FeBi2O6 in #136, Sn substituting for Bi, 1/8 substitution by r2SCAN -> density of states within about 0.4 eV of the Fermi level 0.308 states/eV per atom, spin polarisation near the Fermi level 9.93 %, net spin moment of the cell 10.68 μB, largest spin moment on one atom 2.880 μB
B2 TiRu, Pb substituting for Ru, doped with 12.5% lead by MS-PBEl -> density of states within about 0.4 eV of the Fermi level 0.659 states/eV per atom
H2I3 in #43, S substituting for I (site 1 of 2), 1/18 substitution by rVV10 (remark: doubtful) -> density of states within about 0.4 eV of the Fermi level 0.441 states/eV per atom
TaMoS4 in #7 by r2SCAN+D3(BJ) -> density of states within about 0.4 eV of the Fermi level 0.437 states/eV per atom
rock-salt zirconium(IV) carbide in #225, Mo substituting for Zr, 1/16 substitution by r2SCAN+SOC -> density of states within about 0.4 eV of the Fermi level 0.213 states/eV per atom
Pd2Sn in #189 by r2SCAN -> density of states within about 0.4 eV of the Fermi level 0.292 states/eV per atom
ScTa2Fe9 in #12 by HSE06 -> density of states within about 0.4 eV of the Fermi level 0.425 states/eV per atom, spin polarisation near the Fermi level -0.51 %, largest spin moment on one atom 3.003 μB
BaLaNi2As2 in #164, Pb substituting for As, 1/8 substitution by r2SCAN -> density of states within about 0.4 eV of the Fermi level 0.684 states/eV per atom